With DFT (PBEsol), we obtain for the (100) surface of LaCu2Si2 (space group I4/mmm) (4.1 Å film) a surface energy per unit area of 1.58 J/m².
With MACE-MPA-0 (machine-learned potential), we obtain for the (010) surface of TaW (space group Cmmm) (4.6 Å film) a surface energy per unit area of 2.78 J/m².
Calculations on a (100)-oriented surface of argutite (GeO₂) (13.3 Å film) with r2SCAN meta-GGA yield a surface energy per unit area of 1.19 J/m².
With r2SCAN meta-GGA, we obtain for the monoclinic TiVGe₂Si₂(100) surface (space group C2) (8.3 Å film) (remark: doubtful: it includes the strain energy of another functional's geometry) a surface energy per unit area of 1.63 J/m².
Calculations on the α-PbO2-type SnO₂(100) surface (space group Pbcn) (4.7 Å film) with rigid-ion Morse (force field) yield a surface energy per unit area of 2.62 J/m².
With DFT-LDA, we obtain for the monoclinic Zr₂O₂STe(100) surface (space group P2₁) (17.4 Å film) a surface energy per unit area of 1.08 J/m².
Calculations on the cubic Cu₃Pt(111) surface (space group Pm-3m) (6.5 Å film) with MACE-MPA-0 (machine-learned potential) yield a surface energy per unit area of 1.29 J/m².
With DFT (PBEsol), we obtain for the rhombohedral InBP₂(11-20) surface (space group R3m) (3.7 Å film) (remark: doubtful: it includes the strain energy of another functional's geometry) a surface energy per unit area of 0.26 J/m².
With DFT (PBEsol), we obtain for the tetragonal PtNiSi₂(110) surface (space group P4mm) (9.2 Å film) (remark: doubtful: the cells may differ in a second way, such as a distortion that only some of them made, so their differences needn't come from the stated change) a surface energy per unit area of 0.93 J/m².
With SevenNet-0 (machine-learned potential), we obtain for the orthorhombic TaW₆(010) surface (space group Fmmm) (9.0 Å film) a surface energy per unit area of 3.11 J/m².
Calculations on a (110)-oriented surface of chromatite (CaCrO₄) (10.4 Å film) with WC (remark: doubtful) yield a surface energy per unit area of 0.51 J/m².
Calculations on the (11-20) surface of MgSnN2 (space group R3m) (5.1 Å film) with r2SCAN+D3(BJ) (remark: doubtful: it includes the strain energy of another functional's geometry) yield a surface energy per unit area of 1.77 J/m².
With DFT-LDA, we obtain for the rhombohedral PbSnSeTe(11-20) surface (space group R3m) (8.8 Å film) (remark: doubtful: it includes the strain energy of another functional's geometry) a surface energy per unit area of 0.38 J/m².
Calculations on the epsilon-FeSi-type NiSi(001) surface (9.0 Å film) with r2SCAN meta-GGA (remark: doubtful: it includes the strain energy of another functional's geometry) yield a surface energy per unit area of 1.00 J/m².
Calculations on the (100) surface of Ni2GeSi (space group Pmn21) (5.1 Å film) with AM05 (remark: doubtful: it includes the strain energy of another functional's geometry) yield a surface energy per unit area of 1.93 J/m².
Calculations on the (10-10) surface of hcp Pd (space group P63/mmc) (4.8 Å film) with DFT (PBE) yield a surface energy per unit area of 1.28 J/m². In the lab, Pd (fcc, Fm-3m) shows a mean surface energy of 2.1 J/m².
With DFT (PBE), we obtain for the rhombohedral Na₂TaNbO₆(11-20) surface (space group R-3) (11.1 Å film) a surface energy per unit area of 0.83 J/m².
Calculations on the monoclinic Mg₂ZnO₃(100) surface (space group C2/m) (19.2 Å film) with DFT (PBE) yield a surface energy per unit area of 0.75 J/m².
Calculations on the monoclinic HfO₂(010) surface (10.3 Å film) with optB88-vdW (remark: doubtful: it includes the strain energy of another functional's geometry) yield a surface energy per unit area of 2.92 J/m².
Calculations on the Zr₂CSn MAX phase(11-20) surface (space group P6₃/mmc) (8.4 Å film) with PET-OMAD-S (machine-learned potential) yield a surface energy per unit area of 2.06 J/m².
Calculations on the hexagonal Mn₃Pt(0001) surface (space group P6₃/mmc) (5.9 Å film) with MACE-MPA-0 (machine-learned potential) yield a surface energy per unit area of 1.64 J/m².
With DFT (PBEsol), we obtain for the trigonal Ga₃P₂As(11-20) surface (space group P3m1) (7.9 Å film) (remark: doubtful: it includes the strain energy of another functional's geometry) a surface energy per unit area of 0.77 J/m².
With PBE+D3(BJ), we obtain for the zinc-blende CdSe(110) surface (space group F-43m) (10.8 Å film) (remark: doubtful: it includes the strain energy of another functional's geometry) a surface energy per unit area of 0.46 J/m².
Calculations on the β-MoSi₂(11-20) surface (space group P6₂22) (6.1 Å film) with r2SCAN+D3(BJ) yield a surface energy per unit area of 2.70 J/m².